breaking of the Si–H bond in SiH2F-H by aqueous OH⁻, 3 further explicit waters, etchant at 1 mol/L, associative path / ωB97M-V/SMD//B3LYP-D4 (remark: this method missed its lab check; the change with temperature is unreliable) / Gibbs energy barrier at 80 °C (largest rise from the reactants or any minimum reached first): 60.2 kJ/mol / log10 of the Eyring rate per bond in s⁻¹ (80 °C, 1 mol/L of etchant): 4.0